Calculated properties

Si-O bond hydrolysis of SiF3-OGe(OH)3 (model of SiGe oxide) in water, aided by H3PO4 (associative attack at 1 molar etchant, with 3 more water molecules included explicitly) was studied in ωB97M-V/C-PCM//B3LYP-D4 (remark: this method missed its lab check), where its reactant-complex free energy at 25 °C, referenced to the free reactants equals 20.3 kJ/mol. Within ωB97M-V/SMD//B3LYP-D4, the aqueous scission of the silicon–oxygen bond in Si(OSiH3)(OH)F-OSiH3 (a molecular model for SiO2) by H3PO4 in the presence of H3O⁺ (associative route in 1 M pre-associated etchant with 3 extra explicit solvent waters) (remark: this method missed its lab check) is found to have a reactant-complex free energy at 25 °C, referenced to the free reactants of 35.5 kJ/mol, a first transition-state free energy referenced to the reactants at infinite separation (silicon–oxygen bond formation, 25 °C) of 49.7 kJ/mol, a G(first intermediate, adduct) − G(separated reactants) at 25 °C of 45.9 kJ/mol, a ΔG of TS2 vs. separated reactants (H transfer, 25 °C) of 69.1 kJ/mol, a relative free energy at 25 °C of the adduct formed as the second intermediate, with the sum of the isolated reactants set to zero of 65.9 kJ/mol and a Gibbs energy ΔG of the post-reactive complex relative to the reactants at infinite separation (25 °C) of 38.3 kJ/mol. the Ge-Ge bond oxidation of GeH(GeH3)(OH)-GeH3 (germanium cluster model) by H2O2 with HF in aqueous solution (stepwise oxidation mechanism, with 3 additional explicit waters, etchant as a preformed complex at 1 M) was studied in r2SCAN-D4/SMD//B3LYP-D4 (remark: this method missed its lab check), where its reactant-complex free energy at 25 °C, referenced to the free reactants equals 10.6 kJ/mol, its G(adduct intermediate) − G(separated reactants) at 25 °C equals 23.6 kJ/mol, its Gibbs free energy of TS2 (Ge–O formation, Ge–Ge and O–O cleavage, H transfer) relative to the separated reactants at 25 °C equals 92.9 kJ/mol and its Gibbs energy ΔG of the post-reactive complex relative to the reactants at infinite separation (25 °C) equals -360.5 kJ/mol. Within PBE0-D3(BJ)/SMD//B3LYP-D4, Ge-H cleavage, GeH2(SiH3)-H cluster for SiGe, water assisted by H3PO4, aqueous (microsolvated by 3 additional H2O, c(etchant) = 1 mol/L, direct path without an adduct) (remark: this method missed its lab check) is found to have a reactant-complex free energy at 25 °C, referenced to the free reactants of 25.2 kJ/mol, an activation free energy ΔG‡ for Ge–H scission with Ge–O bond formation and 2 H transfers at 25 °C (referenced to infinitely separated reactants) of 148.6 kJ/mol and a Gibbs energy ΔG of the post-reactive complex relative to the reactants at infinite separation (25 °C) of 34.9 kJ/mol. Within ωB97M-V/C-PCM//B3LYP-D4, the aqueous cleavage of the Y-O bond of Y(OH)2(H2O)-OY(OH)2(H2O) (a cluster model of Y2O3) by acid hydrolysis with H3O⁺ (3 further explicit waters, etchant at 1 mol/L, hydrolysis) (remark: this method missed its lab check; includes the metal's uptake of water; the metal may hold too few waters; forms with a further bridge, which can be much lower, were left out) is found to have a reactant-complex free energy at 25 °C, referenced to the free reactants of -189.1 kJ/mol, a Gibbs free energy of activation for Y–O bond cleavage at 25 °C relative to the separated reactants of -123.4 kJ/mol and a Gibbs energy ΔG of the post-reactive complex relative to the reactants at infinite separation (25 °C) of -136.4 kJ/mol. the H3PO4-promoted aqueous hydrolysis of SiH3-H at the Si-H bond (microsolvated by 3 additional H2O, c(etchant) = 1 mol/L, direct path without an adduct) was studied in DLPNO-CCSD(T)/CBS//B3LYP-D4 plus ωB97M-V/SMD solvation (remark: this method missed its lab check), where its reactant-complex free energy at 25 °C, referenced to the free reactants equals 28.1 kJ/mol, its activation free energy ΔG‡ for Si–H scission with Si–O bond formation and 4 H transfers at 25 °C (referenced to infinitely separated reactants) equals 142.7 kJ/mol and its Gibbs energy ΔG of the post-reactive complex relative to the reactants at infinite separation (25 °C) equals -31.7 kJ/mol. Within r2SCAN-D4/SMD//B3LYP-D4, Si(SiH3)3-H + F⁻ (aqueous Si-H cleavage, Si cluster model) (associative attack at 1 molar etchant, with 4 more water molecules included explicitly) (remark: this method missed its lab check) is found to have a reactant-complex free energy at 25 °C, referenced to the free reactants of 27.5 kJ/mol, a first transition-state free energy referenced to the reactants at infinite separation (silicon–fluorine bond formation, 25 °C) of 62.5 kJ/mol, a G(adduct intermediate) − G(separated reactants) at 25 °C of 56.5 kJ/mol, a G(TS2) − G(separated reactants) for the Si–H bond-breaking and H-transfer step at 25 °C of 114.0 kJ/mol and a Gibbs energy ΔG of the post-reactive complex relative to the reactants at infinite separation (25 °C) of 7.1 kJ/mol. rupture of the silicon–oxygen bond of the low-k organosilicate model compound Si(CH3)2(OH)-OSi(OH)3 by the H2F3⁻ anion in an aqueous medium (associative attack at 1 molar etchant, with 3 more water molecules included explicitly) was studied in r2SCAN-D4/SMD//B3LYP-D4 (remark: this method missed its lab check), where its reactant-complex free energy at 25 °C, referenced to the free reactants equals -14.6 kJ/mol, its G(TS1) − G(separated reactants) for Si–F bond formation with H transfer at 25 °C equals 62.6 kJ/mol, its G(adduct intermediate) − G(separated reactants) at 25 °C equals 57.7 kJ/mol, its Gibbs free energy of TS2 (Si–O bond cleavage) relative to the separated reactants at 25 °C equals 61.9 kJ/mol and its Gibbs energy ΔG of the post-reactive complex relative to the reactants at infinite separation (25 °C) equals -11.7 kJ/mol. Within r2SCAN-D4/SMD//B3LYP-D4, the NH3-assisted aqueous hydrolysis of the Si-Si bond of SiHF-Si on a cage edge, in a ten-atom silicon cluster model capped with H mimicking a (100) face (associative attack at 1 molar etchant, with 3 more water molecules included explicitly) (remark: this method missed its lab check) is found to have a reactant-complex free energy at 25 °C, referenced to the free reactants of 27.9 kJ/mol, a G(TS1) − G(separated reactants) for Si–O bond formation with H transfer at 25 °C of 23.4 kJ/mol, a G(first intermediate, adduct) − G(separated reactants) at 25 °C of 7.5 kJ/mol, a ΔG(IM2) relative to isolated reactants (bond cleaved, new group on central atom, T = 25 °C) of 13.9 kJ/mol, a free energy of the H-transfer transition state TS3 relative to the isolated reactants at 25 °C of 7.7 kJ/mol and a Gibbs energy ΔG of the post-reactive complex relative to the reactants at infinite separation (25 °C) of -65.7 kJ/mol. Within r2SCAN-D4/SMD//B3LYP-D4, the aqueous scission of the indium–oxygen bond in InCl2(H2O)-OIn(OH)2(H2O) (a molecular model for In2O3) by HF in the presence of H3O⁺ (pathway with the new ligand coordinating to the metal first, 3 additional explicit waters, preformed etchant complex at 1 mol/L) (remark: this method missed its lab check; a structure keeps a stray imaginary mode; includes the metal's uptake of water; the metal may hold too few waters; forms with a further bridge, which can be much lower, were left out) is found to have a reactant-complex free energy at 25 °C, referenced to the free reactants of -119.7 kJ/mol. Within LC-ωPBE-D3(BJ)/SMD//B3LYP-D4, the aqueous cleavage of the Si-O bond of SiF3-OSiH3 (a cluster model of SiO2) by acetic acid (3 further explicit waters, etchant at 1 mol/L, associative path) (remark: this method missed its lab check) is found to have a reactant-complex free energy at 25 °C, referenced to the free reactants of 27.1 kJ/mol, a first transition-state free energy referenced to the reactants at infinite separation (silicon–oxygen bond formation, 25 °C) of 39.1 kJ/mol, a G(first intermediate, adduct) − G(separated reactants) at 25 °C of 14.1 kJ/mol, a Gibbs free energy of TS2 (Si–O bond formation) relative to the separated reactants at 25 °C of 29.6 kJ/mol, a relative free energy at 25 °C of the adduct formed as the second intermediate, with the sum of the isolated reactants set to zero of 10.5 kJ/mol and a Gibbs free energy of TS3 (2 H transfers) relative to the separated reactants at 25 °C of 32.9 kJ/mol. Within r2SCAN-D4/SMD//B3LYP-D4, the aqueous cleavage of the Sc-N bond of Sc(OH)F(H2O)-NHSc(OH)2(H2O) (a cluster model of ScN) by H3PO4 (3 further explicit waters, etchant at 1 mol/L, a path on which the metal first binds the new group) (remark: this method missed its lab check; includes the metal's uptake of water; the metal may hold too few waters; forms with a further bridge, which can be much lower, were left out) is found to have a reactant-complex free energy at 25 °C, referenced to the free reactants of -122.6 kJ/mol, a first transition-state free energy referenced to the reactants at infinite separation (scandium–oxygen bond formation, 25 °C) of -107.5 kJ/mol, a ΔG of the intermediate vs. separated reactants (bond intact, new ligand other than H2O on the metal, 25 °C) of -152.9 kJ/mol, a ΔG‡ of the second TS (Sc–N scission with H transfer, 25 °C) measured from the separated reactants of -111.0 kJ/mol and a Gibbs energy ΔG of the post-reactive complex relative to the reactants at infinite separation (25 °C) of -221.2 kJ/mol.